{"formula": "FeB", "sg": "No. 63", "case": "(111) surface", "xc": "the study of adsorption in BEEF-vdW (on RPBE's structures)", "spread of the adsorption energy of O over BEEF-vdW's ensemble [eV]": 0.25}
{"formula": "Heusler LuPd2In", "case": "(110) surface", "xc": "the study of adsorption in BEEF-vdW (on RPBE's structures)", "spread of the adsorption energy of O over BEEF-vdW's ensemble [eV]": 0.34, "spread of the adsorption energy of OOH over BEEF-vdW's ensemble [eV]": 0.33, "spread of the adsorption energy of O less that of OOH over BEEF-vdW's ensemble [eV]": 0.15}
{"formula": "Au5Sn2", "sg": "C2/c", "case": "(001) surface, slab: large", "xc": "the study of adsorption in BEEF-vdW (on RPBE's structures)", "spread of the adsorption energy of O over BEEF-vdW's ensemble [eV]": 0.32, "spread of the adsorption energy of OH over BEEF-vdW's ensemble [eV]": 0.11, "spread of the adsorption energy of O less that of OH over BEEF-vdW's ensemble [eV]": 0.28}
{"formula": "Y8CN3", "sg": "No. 166", "case": "(0001) surface", "xc": "the study of adsorption in BEEF-vdW (on RPBE's structures)", "spread of the adsorption energy of O over BEEF-vdW's ensemble [eV]": 0.49}